Computed values

ordered Hf0.5Ti0.5SSe in No. 6 | GGA-PBE (remark: doubtful) | DOS within ~0.2 eV of EF: 0.126 states/eV per atom
CrB-type SrSi in Cmcm, (001) surface, 8.1 Å film | r2SCAN+rVV10 | DOS within ~0.2 eV of EF: 0.613 states/eV per atom
NbTiN2 in No. 164, (10-10)-oriented surface, 7.6 Å thin film | AM05 | DOS within ~0.2 eV of EF: 0.558 states/eV per atom
tetragonal titanium dihydride, (101)-oriented surface, 5.1 Å thin film | GGA-PBE | DOS within ~0.2 eV of EF: 0.699 states/eV per atom
NbPSe in Immm | r²SCAN | DOS within ~0.2 eV of EF: 0.381 states/eV per atom
eta-AuSn4 in No. 68 | revPBE | DOS within ~0.2 eV of EF: 0.471 states/eV per atom
Hf2ZrCN2 in P-3m1, (10-10) surface, 5.6 Å film | GGA-PBE | DOS within ~0.2 eV of EF: 0.503 states/eV per atom
TiSnSe4 in P2/m, sheet, 2 layers | PBE+D3(BJ) | DOS within ~0.2 eV of EF: 0.220 states/eV per atom
TaVO4 in No. 65, (100)-oriented surface, 9.8 Å thin film | GGA-PBEsol | DOS within ~0.2 eV of EF: 0.411 states/eV per atom | spin polarisation of the electronic states near the Fermi level: 54.07 %
fluorite-type cobalt disilicide, (111)-oriented surface, 9.2 Å thin film | AM05 | DOS within ~0.2 eV of EF: 0.670 states/eV per atom
Mn3Ir in No. 194, (0001)-oriented surface, 4.0 Å thin film | r²SCAN (remark: doubtful) | DOS within ~0.2 eV of EF: 1.054 states/eV per atom
Ti3Nb3Bi2 in No. 155, (10-10)-oriented surface, 10.8 Å thin film | r²SCAN | DOS within ~0.2 eV of EF: 0.888 states/eV per atom
face-centered cubic palladium, (001)-oriented surface, 7.9 Å thin film | GGA-PBEsol | DOS within ~0.2 eV of EF: 2.108 states/eV per atom
WAlN2 in No. 156 | GGA-PBE | DOS within ~0.2 eV of EF: 0.667 states/eV per atom | average band velocity magnitude at EF: 2.434 10⁵ m/s
4H-gold, (0001)-oriented surface, 16.7 Å thin film | rSCAN | DOS within ~0.2 eV of EF: 0.295 states/eV per atom
TiVO4 in No. 65, (010)-oriented surface, 9.9 Å thin film | vdW-DF2 | DOS within ~0.2 eV of EF: 0.339 states/eV per atom | spin polarisation of the electronic states near the Fermi level: 99.99 % | maximum site-projected spin moment: 1.374 μ_B